Relaxed structures from a DFT study of atomic H adsorbed on Ir(211) precovered with 1.6 hfac per nm²

They can include metastable forms and reference structures, such as a clean host or a free molecule. Learned potentials proposed many of the starting structures, and made any amorphous part.

A slab (C15F18H4Ir120O6), relaxed in rev-vdW-DF2 with the first 60 atoms held:
163
Lattice="13.643 0 0 -2.7286 13.3674 0 0 0 27.5" pbc="T T F"
Ir 6.822 0 6
Ir -0.273 1.337 6
Ir 6.276 2.674 6
Ir -0.819 4.01 6
Ir 5.73 5.347 6
Ir -1.364 6.684 6
Ir 5.184 8.02 6
Ir -1.91 9.357 6
Ir 4.639 10.694 6
Ir -2.456 12.031 6
Ir 2.183 0.446 6.788
Ir 8.732 1.782 6.788
Ir 1.637 3.119 6.788
Ir 8.186 4.456 6.788
Ir 1.091 5.792 6.788
Ir 7.64 7.129 6.788
Ir 0.546 8.466 6.788
Ir 7.094 9.803 6.788
Ir 0 11.139 6.788
Ir 6.549 12.476 6.788
Ir 11.187 0.891 7.575
Ir 4.093 2.228 7.575
Ir 10.642 3.565 7.575
Ir 3.547 4.901 7.575
Ir 10.096 6.238 7.575
Ir 3.002 7.575 7.575
Ir 9.55 8.912 7.575
Ir 2.456 10.248 7.575
Ir 9.004 11.585 7.575
Ir 1.91 12.922 7.575
Ir 0 0 8.363
Ir 6.549 1.337 8.363
Ir -0.546 2.674 8.363
Ir 6.003 4.01 8.363
Ir -1.091 5.347 8.363
Ir 5.457 6.684 8.363
Ir -1.637 8.02 8.363
Ir 4.912 9.357 8.363
Ir -2.183 10.694 8.363
Ir 4.366 12.031 8.363
Ir 9.004 0.446 9.151
Ir 1.91 1.782 9.151
Ir 8.459 3.119 9.151
Ir 1.364 4.456 9.151
Ir 7.913 5.792 9.151
Ir 0.819 7.129 9.151
Ir 7.367 8.466 9.151
Ir 0.273 9.803 9.151
Ir 6.822 11.139 9.151
Ir -0.273 12.476 9.151
Ir 4.366 0.891 9.938
Ir 10.914 2.228 9.938
Ir 3.82 3.565 9.938
Ir 10.369 4.901 9.938
Ir 3.274 6.238 9.938
Ir 9.823 7.575 9.938
Ir 2.729 8.912 9.938
Ir 9.277 10.248 9.938
Ir 2.183 11.585 9.938
Ir 8.732 12.922 9.938
Ir 6.789 0.001 10.72
Ir 13.343 1.33 10.718
Ir 6.248 2.668 10.716
Ir 12.794 4.002 10.715
Ir 5.697 5.341 10.719
Ir 12.251 6.679 10.715
Ir 5.16 8.013 10.718
Ir 11.707 9.352 10.716
Ir 4.614 10.688 10.71
Ir 11.152 12.022 10.716
Ir 7.075 9.798 11.449
Ir 2.149 0.433 11.466
Ir 8.712 1.781 11.457
Ir 1.611 3.114 11.461
Ir 8.154 4.451 11.455
Ir 1.055 5.786 11.461
Ir 7.612 7.124 11.455
Ir 0.524 8.458 11.455
Ir -0.029 11.133 11.455
Ir 6.515 12.47 11.466
Ir 11.193 0.898 12.291
Ir 4.098 2.232 12.268
Ir 10.644 3.563 12.324
Ir 3.552 4.932 12.31
Ir 10.095 6.235 12.271
Ir 3.01 7.579 12.301
Ir 9.548 8.909 12.289
Ir 2.466 10.246 12.265
Ir 9.013 11.574 12.324
Ir 1.932 12.904 12.306
Ir 6.571 1.345 13.142
Ir -0.538 2.675 13.109
Ir 6.003 4.007 13.126
Ir 12.537 5.338 13.117
Ir 5.471 6.696 13.146
Ir -1.619 8.026 13.114
Ir 4.925 9.367 13.116
Ir -2.174 10.702 13.117
Ir 4.37 12.028 13.115
Ir 10.91 13.359 13.118
Ir 8.968 0.434 13.764
Ir 1.872 1.772 13.783
Ir 8.434 3.138 13.777
Ir 1.341 4.448 13.778
Ir 7.866 5.774 13.761
Ir 0.775 7.101 13.765
Ir 7.332 8.466 13.767
Ir 0.229 9.804 13.763
Ir 6.819 11.135 13.775
Ir -0.262 12.467 13.789
Ir 4.263 0.896 14.527
Ir 3.717 3.524 14.522
Ir 10.854 2.22 14.61
Ir 10.294 4.899 14.562
Ir 3.203 6.215 14.558
Ir 9.777 7.562 14.564
Ir 2.657 8.902 14.552
Ir 9.219 10.215 14.553
Ir 2.097 11.567 14.579
Ir 8.671 12.907 14.559
H 4.479 2.31 15.619
O 0.121 1.242 16.407
C 10.708 7.842 16.429
C 3.174 9.795 16.395
O 2.773 11.089 16.409
O 10.209 5.455 16.5
C 9.731 6.726 16.525
H 11.744 7.484 16.518
O 9.826 10.102 16.529
O 8.433 13.319 16.491
C 10.726 1.229 16.562
C 11.628 2.367 16.613
O 2.926 6.451 16.605
C 2.13 8.747 16.6
F 5.438 10.535 16.584
C 13.094 2.205 16.728
F 8.464 0.492 16.797
F -0.153 4.587 16.755
F 5.064 8.391 16.836
H 1.18 9.189 16.929
F 7.501 6.009 16.959
C 10.512 9.171 17.01
C 4.554 9.628 17.042
H 11.227 3.263 17.101
C 2.361 7.424 17.163
C 9.395 1.328 17.319
F 8.885 2.58 17.31
F 1.485 3.293 17.412
C 0.154 3.427 17.403
C 8.478 6.833 17.395
F 7.983 8.094 17.423
F -1.042 9.815 17.89
C 11.32 9.526 18.272
F 0.381 7.059 18.391
F 4.448 9.804 18.382
C 1.734 7.133 18.541
F 9.582 0.968 18.61
F -0.274 3.553 18.682
F 8.771 6.483 18.669
F 10.823 10.585 18.91
F 2.165 5.982 19.06
F 11.37 8.479 19.118
F 1.995 8.133 19.407

A slab (C15F18H4Ir120O6), relaxed in rev-vdW-DF2 with the first 60 atoms held:
163
Lattice="13.643 0 0 -2.7286 13.3674 0 0 0 27.5" pbc="T T F"
Ir 6.822 0 6
Ir -0.273 1.337 6
Ir 6.276 2.674 6
Ir -0.819 4.01 6
Ir 5.73 5.347 6
Ir -1.364 6.684 6
Ir 5.184 8.02 6
Ir -1.91 9.357 6
Ir 4.639 10.694 6
Ir -2.456 12.031 6
Ir 2.183 0.446 6.788
Ir 8.732 1.782 6.788
Ir 1.637 3.119 6.788
Ir 8.186 4.456 6.788
Ir 1.091 5.792 6.788
Ir 7.64 7.129 6.788
Ir 0.546 8.466 6.788
Ir 7.094 9.803 6.788
Ir 0 11.139 6.788
Ir 6.549 12.476 6.788
Ir 11.187 0.891 7.575
Ir 4.093 2.228 7.575
Ir 10.642 3.565 7.575
Ir 3.547 4.901 7.575
Ir 10.096 6.238 7.575
Ir 3.002 7.575 7.575
Ir 9.55 8.912 7.575
Ir 2.456 10.248 7.575
Ir 9.004 11.585 7.575
Ir 1.91 12.922 7.575
Ir 0 0 8.363
Ir 6.549 1.337 8.363
Ir -0.546 2.674 8.363
Ir 6.003 4.01 8.363
Ir -1.091 5.347 8.363
Ir 5.457 6.684 8.363
Ir -1.637 8.02 8.363
Ir 4.912 9.357 8.363
Ir -2.183 10.694 8.363
Ir 4.366 12.031 8.363
Ir 9.004 0.446 9.151
Ir 1.91 1.782 9.151
Ir 8.459 3.119 9.151
Ir 1.364 4.456 9.151
Ir 7.913 5.792 9.151
Ir 0.819 7.129 9.151
Ir 7.367 8.466 9.151
Ir 0.273 9.803 9.151
Ir 6.822 11.139 9.151
Ir -0.273 12.476 9.151
Ir 4.366 0.891 9.938
Ir 10.914 2.228 9.938
Ir 3.82 3.565 9.938
Ir 10.369 4.901 9.938
Ir 3.274 6.238 9.938
Ir 9.823 7.575 9.938
Ir 2.729 8.912 9.938
Ir 9.277 10.248 9.938
Ir 2.183 11.585 9.938
Ir 8.732 12.922 9.938
Ir 6.79 0 10.718
Ir 13.343 1.331 10.718
Ir 6.248 2.668 10.716
Ir 12.793 4.004 10.718
Ir 5.698 5.34 10.719
Ir 12.251 6.676 10.717
Ir 5.16 8.012 10.717
Ir 11.708 9.349 10.714
Ir 4.613 10.688 10.711
Ir 11.151 12.025 10.714
Ir 7.076 9.797 11.445
Ir 2.149 0.434 11.466
Ir 8.709 1.783 11.458
Ir 1.608 3.115 11.461
Ir 8.155 4.451 11.455
Ir 1.061 5.789 11.458
Ir 7.616 7.119 11.453
Ir 0.527 8.458 11.452
Ir -0.035 11.13 11.456
Ir 6.515 12.47 11.465
Ir 11.192 0.906 12.289
Ir 4.095 2.233 12.268
Ir 10.637 3.57 12.335
Ir 3.551 4.93 12.309
Ir 10.101 6.234 12.303
Ir 3.01 7.58 12.304
Ir 9.554 8.913 12.265
Ir 2.464 10.246 12.267
Ir 9.016 11.584 12.32
Ir 1.929 12.905 12.306
Ir 6.564 1.336 13.139
Ir -0.541 2.679 13.112
Ir 5.999 4.007 13.126
Ir -1.092 5.346 13.121
Ir 5.47 6.695 13.143
Ir -1.619 8.026 13.121
Ir 4.926 9.371 13.111
Ir -2.181 10.699 13.112
Ir 4.37 12.026 13.11
Ir 10.91 13.362 13.118
Ir 8.964 0.437 13.762
Ir 1.871 1.773 13.783
Ir 8.415 3.12 13.779
Ir 1.342 4.448 13.778
Ir 7.864 5.765 13.767
Ir 0.775 7.104 13.765
Ir 7.321 8.467 13.755
Ir 0.234 9.803 13.761
Ir 6.838 11.134 13.774
Ir -0.265 12.469 13.788
Ir 4.259 0.894 14.527
Ir 3.717 3.524 14.522
Ir 10.848 2.219 14.613
Ir 10.294 4.896 14.553
Ir 3.206 6.215 14.556
Ir 9.75 7.569 14.553
Ir 2.67 8.902 14.558
Ir 9.19 10.209 14.567
Ir 2.095 11.567 14.579
Ir 8.678 12.911 14.556
H 4.477 2.309 15.619
O 0.113 1.233 16.405
C 10.233 8.479 16.401
C 3.201 9.815 16.394
O 9.813 9.766 16.421
O 2.769 11.101 16.412
F 5.446 10.625 16.541
O 8.422 13.296 16.488
C 10.711 1.203 16.565
C 11.61 2.341 16.622
O 10.084 5.151 16.604
O 3.023 6.453 16.61
C 9.21 7.408 16.597
C 2.197 8.734 16.614
F -1.179 9.296 16.631
C 13.078 2.187 16.737
F 8.465 0.425 16.803
F -0.181 4.566 16.758
F 12.177 7.132 16.798
F 5.148 8.471 16.812
H 8.246 7.826 16.923
H 1.237 9.139 16.964
C 4.597 9.695 17.017
H 11.205 3.228 17.118
C 11.612 8.334 17.05
C 9.499 6.106 17.175
C 2.509 7.433 17.199
C 9.375 1.287 17.315
F 8.836 2.527 17.286
F 1.456 3.288 17.445
C 0.124 3.414 17.416
F 7.67 5.337 18.447
F 11.502 8.455 18.396
F 4.511 9.875 18.358
F 9.564 0.954 18.613
C 8.944 5.789 18.577
F -0.324 3.544 18.69
F 0.769 6.783 18.66
C 2.071 7.166 18.655
F 9.672 4.846 19.192
F 2.801 6.198 19.22
F 8.917 6.892 19.349
F 2.174 8.286 19.399
